According to HSE06 at r²SCAN's lattice, a Na–vacancy defect pair (NaZn–VO) in zincite (ZnO) (Cs geometry, charge q = -1) has an average distance between the defect Na atom and 3 neighboring O atoms of 2.171 Å.